Crystal; Symmetry; Functional; Result
Hg3Se2S(1 0 1) surface; Cc, monoclinic; r²SCAN; surface energy 0.2 J/m²
InV2O5; C2/c, monoclinic; r²SCAN; energy of formation -2.4 eV per atom
brownmillerite Sr2In2O5; Ima2, orthorhombic; r²SCAN; static permittivity 13
lapieite (CuNiSbS3); -; r²SCAN; computed band gap 0.5 eV